Simulation summary

Formula  Functional  Remark  Result
ZrSiO4(101)–Ti(0001) interface  r2SCAN+rVV10  this method failed its lab check  work of separation 2.40 J/m2; adhesion energy Wad (capped at twice the metal's surface energy) 2.40 J/m2; Young's contact angle 90 degrees
Pnma Nb2C(100) on Pm-3n Nb3Ge(100)  r2SCAN+rVV10  -  work of separation 4.77 J/m2; shortest nearest-neighbor distance across the interface 2.19 Å; work function difference (Nb2C minus Nb3Ge) -0.13 eV
AlInAs2(112) (P-4m2) [zincblende (110)]/WS2(0001) (P6_3/mmc)  r2SCAN+rVV10  -  work of separation 0.24 J/m2; shortest nearest-neighbor distance across the interface 3.29 Å; interfacial dipole -0.03 eV
TaB(111)–Sr(001) interface  r2SCAN+rVV10  -  work of separation 1.84 J/m2; adhesion energy Wad (capped at twice the metal's surface energy) 0.84 J/m2; Young's contact angle 0 degrees; equilibrium interfacial distance d0 2.40 Å